First-principles data

SrMgPdSn$_2$ (P4/nmm) was studied in r2SCAN, where its nearest neighbours (Pd–Sn) equals 2.66 Å, its nearest neighbours (Mg–Sn) equals 2.94 Å and its nearest neighbours (Sr–Sn) equals 3.54 Å.
SmPtAs (P6$_3$/mmc) was studied in r2SCAN, where its interband ε2 (0.5 eV) equals 10, its interband ε2 (0.75 eV) equals 33, its interband ε2 (1 eV) equals 20, its interband ε2 (1.25 eV) equals 23, its interband ε2 (1.5 eV) equals 19 and its interband ε2 (2 eV) equals 15.